## RbTbSe2 (R-3m, no. 166)
GGA-PBE results
mass density: 5.32 g cm⁻³
signed distance to the hull of all other phases (positive above): -161 meV/atom

## MnFeSc2O6 (Pc, no. 7)
r²SCAN results
mass density: 4.55 g cm⁻³
cohesive energy (E_coh): 6.12 eV per atom